## Ge3Se4Sn (space group #6)
HSE06@PBE results
calculated minimum direct band gap: 1.354 eV

## ScIn2GaO6 (space group R3), -0.75% biaxial strain in the (0001) plane
PBEsol results
remark: doubtful
harmonic average of the effective mass of holes over crystal directions: 1.637 m_e

## GaInLaPd (space group #65), fixed LaNiInGa cell
PBEsol results
mean nearest-neighbour (NN) spacing: 2.657 Å
average distance from the Pd site to its 6 nearest neighbors: 2.670 Å

## MoNbSi4TiV (space group #25), biaxially strained by +2.4% in the (010) plane
PBEsol results
maximum first-shell Si–neighbour separation r_max: 3.159 Å
(010) out-of-plane strain: -2.304 %

## Co2Cu4PdPt (space group #99)
EAM (force field) results
remark: without LO-TO splitting
maximum zone-center phonon frequency (no LO-TO splitting): 271 cm^-1

## C2Ge2Si3Sn (space group #38), at a pressure of 3 GPa
SCAN results
average DOS within approximately ±0.2 eV of the Fermi level: 0.198 states/eV per atom

## CoZrO3 (space group R3c)
PBE results
electron effective mass m*: 4.97 m_e

## K3MnF7 (space group P4/mbm)
r²SCAN results
largest local magnetic moment (spin contribution): 2.810 μ_B

## MgO8Sc4Zn (space group #216), uniaxial [001] strain of +2.4%
rev-vdW-DF2 results
electron effective mass m*: 0.55 m_e

## C2SiTi (space group #156)
PET-OMat-S (machine-learned potential) results
elastic modulus C44: 67.62 GPa

## Se5Te (space group #5), biaxially strained by +3% in the (010) plane
r2SCAN+D3(BJ) results
calculated minimum direct band gap: 0.375 eV

## LaNaO6Ru2 (space group #123)
LDA results
average DOS within approximately ±0.2 eV of the Fermi level: 0.738 states/eV per atom
largest local magnetic moment (spin contribution): 0.000 μ_B